Calculated properties

rVV10 gives C20H12N4S4 (C2/c) (remark: doubtful: the cell isn't fully relaxed) a calculated Eg^dir of 1.153 eV.
HSE gives Sr2ZnO2I2 (C2/m) a calculated Eg^dir of 4.738 eV.
r²SCAN gives ordered Mg0.5Zn0.5S (P3m1) a calculated Eg^dir of 3.046 eV.
HSE gives ULa6O12 (R-3) a calculated Eg^dir of 3.755 eV and a hole effective mass (harmonic mean over directions) of 3.181 m_e.